Simulation summary

formula; space group; theory; result
Cs2U3WO12; C2/m; r²SCAN+U shifted to the HSE06 gap; "n_∞ 1.99; ε_inf 3.97; refractive index at 589 nm 2.05; birefringence Δn at long wavelengths 0.025; birefringence Δn at 589 nm 0.021; V_d 22"
C13H17ClN4O; P-1; r²SCAN+rVV10; "oxygen electric field gradient (V_zz) -15.6 ×10²¹ V/m²; EFG asymmetry parameter η at the O site 0.11; magnitude of C_Q(O) 9.63 MHz; highest ν_NQR(O) 2.88 MHz; chlorine electric field gradient (V_zz) 3.42 ×10²¹ V/m²; EFG asymmetry parameter η at the Cl site 0.72"